First-principles data

At the DFT (r2SCAN) level, orthorhombic SrRh2Ga3 (Cmcm, no. 63) shows a magnetic moment of 0.0 μB/atom.

According to HSEsol, ZnGaPS (R3m) has a magnetic moment of 0.0 μB/atom.

According to DFT (r2SCAN), ErMnSi (Pnma) (remark: 4f moments left out) has a magnetic moment of 0.0 μB/atom.

According to r2SCAN+U, monoclinic LiCrPO4 (P21/m, no. 11) has a magnetic moment of 0.0 μB/atom.

According to DFT (r2SCAN), tetragonal Hg2SnSiP4 (I-4, no. 82) has a magnetic moment of 0.0 μB/atom.

According to r2SCAN0, Y4Zr3O12 (P-1) has a magnetic moment of 0.0 μB/atom.

According to DFT (r2SCAN), trirutile iron tellurate has a magnetic moment of 0.0 μB/atom.

At the r2SCAN+U+rVV10 level, Sr2CuO2Br (R-3m) shows a magnetic moment of 0.0 μB/atom.

According to DFT (r2SCAN), cubic Li3Ir (Fm-3m, no. 225) has a magnetic moment of 0.0 μB/atom.

According to DFT (r2SCAN), orthorhombic La2CoC (Immm, no. 71) has a magnetic moment of 0.0 μB/atom.

According to r2SCAN+U+rVV10, tetragonal CrO(PO4) (P4/n, no. 85) has a magnetic moment of 0.1 μB/atom.

At the r2SCAN+rVV10 level, orthorhombic Ba3SiBr2 (Immm, no. 71) shows a magnetic moment of 0.0 μB/atom.

At the DFT (r2SCAN) level, CdPt3O6 (Cmmm) shows a magnetic moment of 0.0 μB/atom.

According to DFT (r2SCAN), Ce2Tc (Pnma) (remark: the magnetic order is undecided) has a magnetic moment of 0.3 μB/atom.

At the hybrid DFT (HSE06) level, Zn3BeSe4 (I-42m) shows a magnetic moment of 0.0 μB/atom.

According to DFT (r2SCAN), monoclinic Nb2VC2 (C2/c, no. 15) has a magnetic moment of 0.0 μB/atom.

According to r2SCAN+rVV10, monoclinic Ag2HgSiTe3Se (Cm, no. 8) has a magnetic moment of 0.0 μB/atom.

At the hybrid DFT (HSE06) level, trigonal SrZn2P2 (P-3m1, no. 164) shows a magnetic moment of 0.0 μB/atom.

At the r2SCAN+U level, monoclinic Ba4Cu2O7 (C2/m, no. 12) shows a magnetic moment of 0.0 μB/atom.

At the DFT (r2SCAN) level, cubic silver niobate shows a magnetic moment of 0.0 μB/atom.

According to DFT (r2SCAN), monoclinic GaGe3C3N (Pm, no. 6) has a magnetic moment of 0.0 μB/atom.

At the DFT (r2SCAN) level, rhombohedral NaGdSe2 (R-3m, no. 166) shows a magnetic moment of 0.0 μB/atom.

According to DFT (r2SCAN), monoclinic Pb3CdNb2O9 (Cm, no. 8) has a magnetic moment of 0.0 μB/atom.

According to DFT (r2SCAN), Gd2SiI2 (P-3m1) has a magnetic moment of 0.0 μB/atom.